Calculated properties

compound  symmetry  functional  valence spin splitting [meV]  conduction spin splitting [meV]
LiCd2GaO4  I-4, tetragonal  r2SCAN+SOC  0.00  0.00